First-principles data

Task: estimate the HSE06 result for Cs2AgAlCl6 in P-3m1.
Answer: calculated band gap 4.92 eV

Task: estimate the r²SCAN result for Zr4AuGe in P4/mcc.
Answer: states at the Fermi level 0.93 per eV per atom